Computed values

According to r²SCAN, TaNb4W3 in Pmna has a ΔH_f of -0.03 eV atom⁻¹. At the r²SCAN level, Ba1 Cd1 O8 S2 in C2/m, no. 12 shows a sulfur electric field gradient (V_zz) of -0.75 ×10²¹ V/m², a η of the EFG at S of 0.33, an absolute value of the nuclear quadrupole coupling constant of sulfur of 1.26 MHz and a S NQR frequency ν_NQR (highest line) of 0.639 MHz. According to r2SCAN+rVV10 shifted to the HSE06 gap, cesium germanium iodide in R3m, no. 160 has a n(E ⊥ c) at 589 nm of 3.21 and a real part of the refractive index for E ∥ c at 589 nm of 3.13. According to r²SCAN, Ba1 O8 Sn1 V2 in P-3, no. 147 has an average atomic basin volume of barium from Bader analysis of 24.7 Å³, an average atomic basin volume of tin from Bader analysis of 9.7 Å³, an average atomic basin volume of vanadium from Bader analysis of 7.7 Å³ and an average atomic basin volume of oxygen from Bader analysis of 16.9 Å³. According to r²SCAN, CmTaO4 in P2/c, no. 13 has a C46 of -10.5 GPa. At the r2SCAN+U level, Cs3 F9 Np1 Tl2 in P-3m1, no. 164 shows a net spin moment of 0.20 μB/atom. At the r2SCAN shifted to the HSE06 gap level, cubic double perovskite Ba2BiSbO6 shows a refractive index in the long-wavelength limit of 2.15, a high-frequency relative permittivity of 4.61, an index of refraction n for 589 nm light of 2.23, an Abbe coefficient of 19, a direct-transition absorption onset at α = 1 × 10⁴ cm⁻¹ of 4.02 eV and a calculated absorption threshold measured from the band-gap energy of 1.30 eV. According to r²SCAN, Al1 Cu1 Zr4 in I422, no. 97 has a real part ε_1 of the complex permittivity for 633 nm light of -5.0 and an imaginary part of the dielectric function at 633 nm of 23. According to r²SCAN, Al1 Mn2 Ti1 in P4/mmm, no. 123 has a D(E_F) of 0.39 per eV per atom. At the r2SCAN+rVV10 level, CsHgI in P-3m1 shows a cesium electric field gradient (V_zz) of -3.35 ×10²¹ V/m², a η of the EFG at Cs of 0.00, an absolute value of the nuclear quadrupole coupling constant of cesium of 0.277 MHz, a Cs NQR frequency ν_NQR (highest line) of 0.059 MHz, an iodine electric field gradient (V_zz) of -2.15 ×10²¹ V/m² and a η of the EFG at I of 0.00. At the r2SCAN+rVV10 level, Ba2 Ca1 Po3 in P-3m1, no. 164 shows a barium electric field gradient (V_zz) of -1.06 ×10²¹ V/m², a η of the EFG at Ba of 0.00, an absolute value of the nuclear quadrupole coupling constant of barium of 6.05 MHz, a Ba NQR frequency ν_NQR (highest line) of 3.03 MHz, a calcium electric field gradient (V_zz) of 0.45 ×10²¹ V/m² and a η of the EFG at Ca of 0.00. According to r²SCAN, Au1 Ga1 La1 Y1 in F-43m, no. 216 has a C11 of 101 GPa, a C12 of 55.6 GPa and a C44 of 18.0 GPa. According to r²SCAN, Bi1 C2 Na1 O6 in Pmc2_1, no. 26 has an O 2p electron count per atom (filled states) of 4.8 and an oxygen 2p band centre (filled states only, valence band top at zero) of -3.07 eV. At the r2SCAN+rVV10 level, Ba2 La1 Se3 in P-3m1, no. 164 shows a barium electric field gradient (V_zz) of -2.71 ×10²¹ V/m², a η of the EFG at Ba of 0.00, an absolute value of the nuclear quadrupole coupling constant of barium of 15.5 MHz, a Ba NQR frequency ν_NQR (highest line) of 7.75 MHz, a lanthanum electric field gradient (V_zz) of 2.48 ×10²¹ V/m² and a η of the EFG at La of 0.00. According to r²SCAN, C1 N1 Sb1 Ti3 in P-3m1, no. 164 has a bare plasma frequency ω_pl of 4.82 eV, an rms electron group velocity at E_F of 4.61 ×10⁵ m/s, a ρ_0λ product of 10.4 ×10⁻¹⁶ Ω m², a lowest free-carrier plasma energy of 3.46 eV, a max. plasma freq. of 5.37 eV and an electrical resistivity times electron mean free path (ρ·λ) for transport along the best axis of 8.40 ×10⁻¹⁶ Ω m². According to r2SCAN+rVV10, Rb2 S3 Se1 Y2 in P3m1, no. 156 has a ΔH_f of -2.14 eV atom⁻¹. At the r²SCAN level, Co4 P4 Ta5 in I4/m, no. 87 shows a bare plasma frequency ω_pl of 1.85 eV, an rms electron group velocity at E_F of 1.77 ×10⁵ m/s, a ρ_0λ product of 28.0 ×10⁻¹⁶ Ω m², a lowest free-carrier plasma energy of 1.77 eV, a max. plasma freq. of 1.99 eV and an electrical resistivity times electron mean free path (ρ·λ) for transport along the best axis of 22.8 ×10⁻¹⁶ Ω m². According to r2SCAN+rVV10, Ba2UPuS6 in P21/c has a volume of 27.8 Å^3/atom. According to r²SCAN, Ba3 In1 Mg1 in Cmcm, no. 63 has an absolute value of the nuclear quadrupole coupling constant of indium of 17.8 MHz and an In NQR frequency ν_NQR (highest line) of 2.91 MHz. At the r²SCAN level, Ba4 Ir3 O10 in Cmce, no. 64 shows a bare plasma frequency ω_pl of 0.38 eV, an rms electron group velocity at E_F of 1.48 ×10⁵ m/s, a ρ_0λ product of 570 ×10⁻¹⁶ Ω m², a lowest free-carrier plasma energy of 0.05 eV, a max. plasma freq. of 0.60 eV and an electrical resistivity times electron mean free path (ρ·λ) for transport along the best axis of 244 ×10⁻¹⁶ Ω m². At the r²SCAN level, sodium orthothiosilicate in P-42_1c, no. 114 shows an average Bader charge of Na of 0.85 e, an average Bader charge of Si of 2.68 e and an average Bader charge of S of -1.52 e. According to r2SCAN shifted to the HSE06 gap, In1 Na4 O8 Tl3 in R-3m, no. 166 has a n(E ⊥ c) at 589 nm of 2.22 and a real part of the refractive index for E ∥ c at 589 nm of 2.10. According to r2SCAN+U, KFeCr2O8 in C2/m has an average atomic basin volume of potassium from Bader analysis of 20.1 Å³, an average atomic basin volume of iron from Bader analysis of 7.4 Å³, an average atomic basin volume of chromium from Bader analysis of 7.3 Å³ and an average atomic basin volume of oxygen from Bader analysis of 16.7 Å³. According to r²SCAN, Pd5 Pt2 V1 in Pbam, no. 55 has a NN Pd–Pt separation of 2.68 angstrom and a NN V–Pd separation of 2.69 angstrom.